Computed values

Q: What does HSE give for Zn_Hf point defect close to the interface of amorphous HfO2 on amorphous InGaZn4O7 (2.5 Å from interface 1 in a-HfO2, coordinated by 7 O) (remark: one site in one model; a metastable level; involves a charge at which the stack's own anions bond to each other; not converged with the cell's size; this method missed its lab check)?
A: The transition level above valence band of amorphous InGaZn4O7 (+2/+1) is 2.29 eV, the transition level below conduction band of amorphous InGaZn4O7 (+2/+1) is 0.18 eV, the transition level above valence band of amorphous HfO2 (+2/+1) is 2.07 eV and the transition level below conduction band of amorphous HfO2 (+2/+1) is 3.48 eV.